Calculated properties

Compound, Case, Functional, Remark, Result
H₂PO₄⁻-induced splitting of the Si–N bond of the water-solvated silicon nitride cluster Si(NH₂)F₂-N(SiH₃)₂, "3 extra explicit H2O, [etchant] = 1 M, associative pathway", PBE0-D3(BJ)/SMD//B3LYP-D4, "this method missed its lab check; rough, as its top isn't a saddle; ωB97M-V's Si-N barriers are far below those from measured etch rates", ΔG‡ at 25 °C (maximum rise in G from the reactants or any prior minimum) 30.1 kJ mol⁻¹; lg(k/s⁻¹) per bond from Eyring theory at 25 °C and c(etchant) = 1 mol/L 7.5
the aqueous cleavage of the Si-O bond of Si(OSi(OH)3)(OH)2-OSi(OH)3 (a cluster model of SiO2) by water (helped by H3PO4), "3 further explicit waters, etchant at 1 mol/L, associative path", ωB97M-V/SMD//B3LYP-D4, this method missed its lab check, ΔG‡ at 25 °C (maximum rise in G from the reactants or any prior minimum) 79.0 kJ mol⁻¹; lg(k/s⁻¹) per bond from Eyring theory at 25 °C and c(etchant) = 1 mol/L -1.0; decimal logarithm of the second-order Eyring rate coefficient per bond in dm³ mol⁻¹ s⁻¹ at 25 °C and infinite dilution -1.0
the aqueous cleavage of the Ge-O bond of Ge(OGeH3)(OH)2-OGeH3 (a cluster model of GeO2) by acid hydrolysis with H3O⁺, "3 further explicit waters, etchant at 1 mol/L, an alternative to the lowest path found, associative path", ωB97M-V/C-PCM//B3LYP-D4, "this method missed its lab check; probably too high, as the hydronium must stay beside the bond", ΔG‡ at 25 °C (maximum rise in G from the reactants or any prior minimum) 53.1 kJ mol⁻¹
Si-O bond breaking by HF₂⁻(aq) in a cluster model of hydrogen silsesquioxane (SiH(OSiH₃)₂-OSiH₃), "3 extra explicit H2O, [etchant] = 1 M, associative pathway", r2SCAN-D4/SMD//B3LYP-D4, this method missed its lab check, ΔG‡ at 25 °C (maximum rise in G from the reactants or any prior minimum) 45.2 kJ mol⁻¹; lg(k/s⁻¹) per bond from Eyring theory at 25 °C and c(etchant) = 1 mol/L 4.9
aqueous cleavage of the Ge-O bond of Ge(GeH3)3-OGeH3 (a cluster model of germanium's native oxide) by F⁻, "3 extra explicit H2O, [etchant] = 1 M, associative pathway", PBE0-D3(BJ)/SMD//B3LYP-D4, "this method missed its lab check; rough, as its top isn't a saddle", ΔG‡ at 25 °C (maximum rise in G from the reactants or any prior minimum) 84.0 kJ mol⁻¹; lg(k/s⁻¹) per bond from Eyring theory at 25 °C and c(etchant) = 1 mol/L -1.9
aqueous cleavage of the Si-O bond of SiF3-OAl(OH)3⁻ (a cluster model of a silicate of Al) by HF with H3O⁺, "3 additional explicit water molecules, 1 M preassociated etchant, associative pathway", LC-ωPBE-D3(BJ)/SMD//B3LYP-D4, "this method missed its lab check; the metal has fewer neighbors than in many solids, so may react far more easily than its film; the metal may hold too few waters; forms with a further bridge, which can be much lower, were left out", ΔG‡ at 25 °C (maximum rise in G from the reactants or any prior minimum) 45.5 kJ mol⁻¹; log10 of the per-bond transition state theory rate in s⁻¹ at 25 °C with 1 M preformed etchant complex 4.8
aqueous-phase Y–O bond scission by HF + H₃O⁺ in the Y₂O₃ model cluster Y(OH)F(H₂O)-OY(OH)₂(H₂O), "3 extra explicit H2O, [preassociated etchant] = 1 M, via initial coordination of the entering group to the metal", ωB97M-V/SMD//B3LYP-D4, "this method missed its lab check; the metal has fewer neighbors than in many solids, so may react far more easily than its film; the metal may hold too few waters; ωB97M-V's barriers on metals are below measured ones; forms with a further bridge, which can be much lower, were left out", ΔG‡ at 25 °C (maximum rise in G from the reactants or any prior minimum) 46.3 kJ mol⁻¹; log10 of the per-bond transition state theory rate in s⁻¹ at 25 °C with 1 M preformed etchant complex 4.7
cleavage of the Si–Ge bond by HF in water for the SiH(GeH₃)F-GeH₃ cluster model of SiGe, "3 extra explicit H2O, [etchant] = 1 M, associative pathway", PBE0-D3(BJ)/SMD//B3LYP-D4, this method missed its lab check; ωB97M-V's barriers for Ge and SiGe are far above those from measured etch rates, ΔG‡ at 25 °C (maximum rise in G from the reactants or any prior minimum) 75.9 kJ mol⁻¹; lg(k/s⁻¹) per bond from Eyring theory at 25 °C and c(etchant) = 1 mol/L -0.5
aqueous cleavage of the Si-O bond of Si(OH)3-OGe(OH)3 (a cluster model of SiGe's oxide) by HF with HCl, "3 additional explicit water molecules, 1 M preassociated etchant, associative pathway", ωB97M-V/SMD//B3LYP-D4, this method missed its lab check, ΔG‡ at 25 °C (maximum rise in G from the reactants or any prior minimum) 52.2 kJ mol⁻¹; log10 of the per-bond transition state theory rate in s⁻¹ at 25 °C with 1 M preformed etchant complex 3.7
aqueous oxidation of the Si-Si bond of SiH2(OH)-SiH2BH3⁻ (a cluster model of boron-doped silicon) by peracetic acid, "3 further explicit waters, etchant at 1 mol/L, a second alternative to the lowest path found, one-step oxidation", ωB97M-V/SMD//B3LYP-D4, this method missed its lab check, ΔG‡ at 25 °C (maximum rise in G from the reactants or any prior minimum) 104.1 kJ mol⁻¹
aqueous cleavage of the Hf-O bond of Hf(OSiH₃)₂(OH)-OSiH₃ (a cluster model of a silicate of Hf) by water, "hydrolyzed in pure water, 3 more waters included explicitly", LC-ωPBE-D3(BJ)/SMD//B3LYP-D4, "this method missed its lab check; the metal has fewer neighbors than in many solids, so may react far more easily than its film; the metal may hold too few waters; ωB97M-V's barriers on metals are below measured ones; forms with a further bridge, which can be much lower, were left out", ΔG‡ at 25 °C (maximum rise in G from the reactants or any prior minimum) 56.2 kJ mol⁻¹; common logarithm of the transition-state theory (TST) rate per bond per second in pure water at 25 °C 3.0
the aqueous cleavage of the Ge-H bond of Ge(GeH3)3-H (a cluster model of germanium) by F⁻ with NH4⁺, "3 further explicit waters, etchant at 1 mol/L, its parts already together, direct path with no adduct", ωB97M-V/SMD//B3LYP-D4, this method missed its lab check; ωB97M-V's barriers for Ge and SiGe are far above those from measured etch rates, ΔG‡ at 25 °C (maximum rise in G from the reactants or any prior minimum) 150.1 kJ mol⁻¹; log10 of the per-bond transition state theory rate in s⁻¹ at 25 °C with 1 M preformed etchant complex -13.5
HF₂⁻-induced splitting of the Si–N bond of the water-solvated silicon nitride cluster Si(OH)₃-NHSiH₃, "plus 2 explicit H2O, etchant conc. 1 M, proceeding associatively on a path other than the lowest found", ωB97M-V/SMD//B3LYP-D4, this method missed its lab check; ωB97M-V's Si-N barriers are far below those from measured etch rates, ΔG‡ at 25 °C (maximum rise in G from the reactants or any prior minimum) 57.5 kJ mol⁻¹
oxidation of the Si–Si bond in the silicon cluster model SiH₂(SiH₃)-SiH₃ by HO₂⁻ in aqueous solution, "no further explicit waters, etchant at 1 mol/L, an alternative to the lowest path found, multistep oxidation", LC-ωPBE-D3(BJ)/SMD//B3LYP-D4, "this method missed its lab check; rough, as a constrained structure stands in for a saddle; with so few waters the barrier may be far off", ΔG‡ at 25 °C (maximum rise in G from the reactants or any prior minimum) 50.4 kJ mol⁻¹
"scission of the silicon–oxygen bond of Si(OH)₃-OB(OH)₂, a cluster model of borosilicate glass, by a pair of HF molecules in water", "3 additional explicit water molecules, 1 M preassociated etchant, associative pathway", r2SCAN-D4/SMD//B3LYP-D4, this method missed its lab check, ΔG‡ at 25 °C (maximum rise in G from the reactants or any prior minimum) 46.6 kJ mol⁻¹; log10 of the per-bond transition state theory rate in s⁻¹ at 25 °C with 1 M preformed etchant complex 4.6
Si-C bond-breaking step in wet etching of low-k SiCOH (modeled by the Si(OH)₃-CH₃ cluster) by aqueous HF₂⁻, "4 extra explicit H2O, [etchant] = 1 M, associative pathway", ωB97M-V/C-PCM//B3LYP-D4, this method missed its lab check, ΔG‡ at 25 °C (maximum rise in G from the reactants or any prior minimum) 152.8 kJ mol⁻¹; lg(k/s⁻¹) per bond from Eyring theory at 25 °C and c(etchant) = 1 mol/L -14.0
"GeH₃-SiH₃ + OH⁻ + N(CH₃)₄⁺ reaction (aqueous, Ge-Si cleavage, SiGe cluster model)", "adduct-free direct pathway, 1 M etchant as a preformed complex, 3 added explicit waters", ωB97M-V/SMD//B3LYP-D4, this method missed its lab check; ωB97M-V's barriers for Ge and SiGe are far above those from measured etch rates, ΔG‡ at 25 °C (maximum rise in G from the reactants or any prior minimum) 108.3 kJ mol⁻¹; log10 of the per-bond transition state theory rate in s⁻¹ at 25 °C with 1 M preformed etchant complex -6.2
Si-N bond-breaking reaction in wet etching of silicon nitride by aqueous HF plus H₃O⁺ (cluster model Si(NH₂)₃-NHSi(OH)₃), "3 additional explicit water molecules, 1 M preassociated etchant, associative pathway", r2SCAN-D4/SMD//B3LYP-D4, "this method missed its lab check; probably overstates the barrier, as another protonated group would leave first; ωB97M-V's Si-N barriers are far below those from measured etch rates", ΔG‡ at 25 °C (maximum rise in G from the reactants or any prior minimum) 44.9 kJ mol⁻¹; log10 of the per-bond transition state theory rate in s⁻¹ at 25 °C with 1 M preformed etchant complex 4.9
oxidation by aqueous H₂O₂ plus HCl of the Si-Si back bond of SiH(OH)-Si on an edge of an H-capped Si10 cluster ((100) model), "microsolvated by 3 additional waters, 1 M etchant with its components preassociated, oxidation via a stepwise route", r2SCAN-D4/SMD//B3LYP-D4, this method missed its lab check, ΔG‡ at 25 °C (maximum rise in G from the reactants or any prior minimum) 74.5 kJ mol⁻¹; log10 of the per-bond transition state theory rate in s⁻¹ at 25 °C with 1 M preformed etchant complex -0.3
"SiH₂(GeH₃)-GeH₃ + H₂O₂ reaction in water (Si–Ge bond oxidation, cluster model of SiGe)", "1 further explicit water, etchant at 1 mol/L, an alternative to the lowest path found, multistep oxidation", ωB97M-V/SMD//B3LYP-D4, this method missed its lab check; ωB97M-V's barriers for Ge and SiGe are far above those from measured etch rates, ΔG‡ at 25 °C (maximum rise in G from the reactants or any prior minimum) 144.1 kJ mol⁻¹
wet-chemical oxidation of the Ge-Ge bond in the germanium model cluster Ge(GeH₃)₂(OH)-GeH₃ by aqueous H₂O₂ containing F⁻, "microsolvated by 3 additional waters, 1 M etchant with its components preassociated, oxidation via a stepwise route", r2SCAN-D4/SMD//B3LYP-D4, this method missed its lab check; ωB97M-V's barriers for Ge and SiGe are far above those from measured etch rates, ΔG‡ at 25 °C (maximum rise in G from the reactants or any prior minimum) 85.9 kJ mol⁻¹; log10 of the per-bond transition state theory rate in s⁻¹ at 25 °C with 1 M preformed etchant complex -2.2
Si-O bond cleavage of cluster Si(CH₂OH)(OH)₂-OSiH₃ (modelling a low-k film or a silane monolayer) by aqueous F⁻, "3 extra explicit H2O, [etchant] = 1 M, associative pathway", PBE0-D3(BJ)/SMD//B3LYP-D4, this method missed its lab check, ΔG‡ at 25 °C (maximum rise in G from the reactants or any prior minimum) 52.0 kJ mol⁻¹; lg(k/s⁻¹) per bond from Eyring theory at 25 °C and c(etchant) = 1 mol/L 3.7
the aqueous cleavage of the Ge-Ge bond of GeH(OH)2-GeH3 (a cluster model of germanium) by NH2O⁻, "3 further explicit waters, etchant at 1 mol/L, associative path", LC-ωPBE-D3(BJ)/SMD//B3LYP-D4, this method missed its lab check; ωB97M-V's barriers for Ge and SiGe are far above those from measured etch rates, ΔG‡ at 25 °C (maximum rise in G from the reactants or any prior minimum) 85.8 kJ mol⁻¹; lg(k/s⁻¹) per bond from Eyring theory at 25 °C and c(etchant) = 1 mol/L -2.2
Si-Si bond-breaking attack of HF₂⁻(aq) on the Si(OH)₃-SiF₃ cluster model of silicon, "3 extra explicit H2O, [etchant] = 1 M, associative pathway", r2SCAN-D4/SMD//B3LYP-D4, this method missed its lab check, ΔG‡ at 25 °C (maximum rise in G from the reactants or any prior minimum) 28.4 kJ mol⁻¹; lg(k/s⁻¹) per bond from Eyring theory at 25 °C and c(etchant) = 1 mol/L 7.8